DFT (PBEsol) run on In4P3As (space group #24), sulfur-for-arsenic substitution, substitution level 1/4 finished: substitutional energy = -0.05 eV
rVV10 run on MoWS3Se (space group #26), antimony-for-sulfur substitution (site 3 of 3), substitution level 1/12 finished: substitutional energy = 2.57 eV
GAM run on Fe4CoNi3 (space group I4/mmm), Pt substituting for Ni (next to 2 Co, 8 Fe and 2 Ni), 1 in 12 (remark: doubtful: it includes the strain energy of another functional's geometry) finished: substitutional energy = -0.32 eV
hybrid DFT (HSE06) run on BiAu2In (space group #59), cadmium-for-indium substitution, substitution level 1/8 finished: substitutional energy = 0.22 eV
DFT (PBEsol) run on cubic BAs, zinc-for-boron substitution, substitution level 1/16 (remark: doubtful) finished: substitutional energy = 1.29 eV
r2SCAN+rVV10 run on MoWTa2O11 (space group #160), niobium-for-tantalum substitution (site 2 of 2), substitution level 1/4 finished: substitutional energy = 0.79 eV
MACE-MPA-0 (machine-learned potential) run on ZrGe2Si3N8 (space group #44), carbon-for-nitrogen substitution (next to 1 Ge and 3 Si), substitution level 1/16 finished: substitutional energy = 1.86 eV
DFT (LDA) run on Sn3ZrSe8 (space group #2), sulfur-for-selenium substitution (site 1 of 4), substitution level 1/16 (remark: doubtful: it includes the strain energy of another functional's geometry) finished: substitutional energy = -0.49 eV
MACE-MPA-0 (machine-learned potential) run on Ga2CoIr2CrTi2 (space group #115), copper-for-chromium substitution, substitution level 1/4 finished: substitutional energy = -0.27 eV
r2SCAN+SOC run on HgCu2SiSTe3 (space group #8), bismuth-for-mercury substitution, substitution level 1/4 (remark: doubtful: it includes the strain energy of another functional's geometry) finished: substitutional energy = 1.04 eV
optPBE-vdW run on TbB6 (space group #221), lanthanum-for-terbium substitution, substitution level 1/4 finished: substitutional energy = -0.78 eV
MACE-MPA-0 (machine-learned potential) run on Ba3Ca (space group C2/m), Hf substituting for Ca, 1 in 8 finished: substitutional energy = 2.68 eV